RPBE run on Al at the Σ5 (210)[001] symmetric tilt grain boundary in fcc Cu, 1.17 solutes per nm² of boundary (remark: the same calculation in r2SCAN missed its lab check) finished: segregation energy from its most stable site in bulk Cu (negative if bound) (most stable site) = -0.09 eV